Calculated properties

compound, space group, theory, enthalpy of formation [eV per atom], observed
CoNi₂Ga₂Ge, Cmmm, r2SCAN meta-GGA, -0.26, -
Ag₂HgSnS₄, I4̄2m, r2SCAN meta-GGA, -0.30, -
Ca₂FeTaO₆, R3, r2SCAN+U+rVV10, -3.00, -
CaC₂, P6₃/mmc, HSE06+D3, 0.07, CaC2 (α): formation enthalpy -62.8 kJ/mol (298 K)
Cu3GaS4, P3m1, r2SCAN meta-GGA, -0.35, -
Ba₂CdTaO₆, Fm3̄m, r2SCAN meta-GGA, -2.66, -
BaAc₂O₄, I4̄2d, r2SCAN meta-GGA, -3.28, -
GaSeCl, P3m1, r2SCAN+rVV10, -1.03, -
Sc₆Fe₁₆Ga₇As, Fm3̄m, r2SCAN meta-GGA, -0.27, -
AlZr₂S₄, Fd3̄m, r2SCAN meta-GGA, -1.55, -
ScTa₄C₄, I4/m, DFT (PBEsol), -0.76, -
MgCo2V2O8, C2/m, r2SCAN+U, -2.19, -